Simulation summary

tetragonal Sc5SiSe4 [I4/m] by DFT-r2SCAN → T_c assuming an effective Coulomb repulsion μ* of 0.10 0.28 K, T_c assuming an effective Coulomb repulsion μ* of 0.16 0.00 K
Ti2Ni-type Mg2Pd by DFT-r2SCAN → T_c assuming an effective Coulomb repulsion μ* of 0.10 0.00 K, T_c assuming an effective Coulomb repulsion μ* of 0.16 0.00 K
monoclinic V2Mo5 [C2/m] by DFT-r2SCAN → T_c assuming an effective Coulomb repulsion μ* of 0.10 0.00 K, T_c assuming an effective Coulomb repulsion μ* of 0.16 0.00 K
monoclinic ordered W0.75Mo0.25 [P2/m] by DFT-r2SCAN → T_c assuming an effective Coulomb repulsion μ* of 0.10 0.00 K, T_c assuming an effective Coulomb repulsion μ* of 0.16 0.00 K